{"compound": "Sc3CoGa11", "space_group": "P4/mmm", "system": "(114) surface, no spin", "method": "r²SCAN", "surface energy [J/m²]": 1.1}
{"compound": "tetragonal magnesium hydride", "system": "temperature: 300, bands: hse06, carriers: electrons, doping: 19", "method": "r2SCAN's bands fitted to HSE06's (with spin-orbit coupling)", "band gap of the bands used, in HSE06 with spin-orbit coupling [eV]": 4.85}
{"compound": "SnGe3B12", "space_group": "Ima2", "method": "HSE06", "theoretical band gap [eV]": 1.7}
{"compound": "SiTe2", "space_group": "Fdd2", "system": "temperature: 900, bands: hse06, carriers: electrons, doping: 19", "method": "r2SCAN's bands fitted to HSE06's (with spin-orbit coupling)", "band gap of the bands used, in HSE06 with spin-orbit coupling [eV]": 1.76}
{"compound": "MAX-phase CGaTi₂", "method": "r²SCAN", "volume [Å³ per atom]": 14}
{"compound": "Sc3MoO6", "space_group": "R-3", "method": "r2SCAN+U", "largest atomic moment [μB]": 1.74, "magnetisation [T]": 0.00, "lead of parallel spins over the best other order [meV per magnetic atom]": -2}
{"compound": "orthorhombic AsCuSeTe", "space_group": "Pnma", "method": "HSE06", "theoretical least direct gap [eV]": 0.53, "theoretical band gap with spin-orbit coupling [eV]": 0.47, "density [g/cm³]": 5.83, "energy above competing phases [meV/atom]": 67}
{"compound": "triclinic SiTa₂Te₄", "space_group": "P1̄", "method": "r2SCAN+rVV10", "volume [Å³ per atom]": 26}
{"compound": "tetragonal CGa₂N", "space_group": "P4̄m2", "method": "r2SCAN, from the Fermi surface", "mean plasma frequency [eV]": 4.79}
{"compound": "Zr3Rh2IrIn3", "space_group": "P-6", "method": "LDA", "volume [Å³ per atom]": 18}
{"compound": "monoclinic O₈TiW₃", "space_group": "Pm", "system": "temperature: 300, grain: 50", "method": "r2SCAN+U", "lattice thermal conductivity in its best direction at 300 K by the Boltzmann equation in r2SCAN+U [W/(m K)]": 9.90, "mean lattice thermal conductivity with one isotope of each element at 300 K by the Boltzmann equation in r2SCAN+U [W/(m K)]": 8.81, "share of the heat-carrying phonons' scattering that is by four-phonon collisions at 300 K by the Boltzmann equation in r2SCAN+U [%]": 4.3, "free path beyond which half of the heat is carried at 300 K by the Boltzmann equation in r2SCAN+U [nm]": 104.6, "lattice thermal conductivity along a at 300 K by the Boltzmann equation in r2SCAN+U [W/(m K)]": 9.90, "lattice thermal conductivity along b at 300 K by the Boltzmann equation in r2SCAN+U [W/(m K)]": 9.44}
{"compound": "tetragonal As₃Sc₇Se₆", "space_group": "P4/mmm", "method": "r²SCAN", "density [g/cm³]": 4.66, "energy above competing phases [meV/atom]": 60, "cohesive energy [eV/atom]": 5.01}
{"compound": "orthorhombic BaBiSe₃", "space_group": "P2₁2₁2₁", "method": "r2SCANh", "theoretical least direct gap [eV]": 1.83, "density [g/cm³]": 6.18, "energy above competing phases [meV/atom]": -6}
{"compound": "tetragonal ErSe₂Y", "space_group": "P4/mmm", "system": "spin-orbit: if heavy", "method": "phonons alone in r2SCAN, at 300 K", "phonon-limited resistivity at 300 K [μΩ cm]": 39.04, "mean free path of electrons at 300 K in r2SCAN, with any correction for spin-orbit coupling [nm]": 2.8}
{"compound": "SrPb(BO3)2", "space_group": "R-3", "method": "HSE06", "theoretical least direct gap [eV]": 4.32, "theoretical band gap with spin-orbit coupling [eV]": 3.65}
{"compound": "tetragonal Be₃PdTe₄", "space_group": "P4̄m2", "method": "r2SCAN+rVV10", "shear modulus [GPa]": 21, "Young's modulus [GPa]": 57}
{"compound": "cubic hafnium pyrovanadate", "space_group": "Pa3̄", "method": "r2SCAN+U+rVV10", "magnetic moment [μB per atom]": 0.0}
{"compound": "orthorhombic Ir₃LuSc₂", "space_group": "Cmmm", "system": "non-spin-polarized", "method": "r²SCAN", "volume [Å³ per atom]": 17}
{"compound": "Zn3Ga4N6", "space_group": "Pnnm", "method": "HSE06", "theoretical least direct gap [eV]": 1.72}
{"compound": "orthorhombic lutetium oxyhydride (LuHO)", "space_group": "Pnma", "method": "r²SCAN", "bulk modulus [GPa]": 137}
{"compound": "rhombohedral CsDyS₂(101̄7) surface", "space_group": "R3̄m", "method": "r2SCAN+rVV10", "surface energy [J/m²]": 0.5}
{"compound": "tetragonal Ca₃K₄LaMn₈Sb₄Sn₄", "space_group": "P4mm", "method": "r²SCAN", "remark": "the magnetic order is undecided", "magnetic moment [μB per atom]": 0.0}
{"compound": "trigonal AuHgPb₂RaTh", "space_group": "P3m1", "method": "isotropic Eliashberg theory in r2SCAN", "superconducting temperature by isotropic Eliashberg theory in r2SCAN [K]": 0.0}
{"compound": "orthorhombic Bi₅Ga₄O₁₁", "space_group": "Pmc2₁", "system": "wavelength: 555, thickness: 200", "method": "r2SCAN, from the optical spectrum", "plasma energy of the free electrons [eV]": 2.45}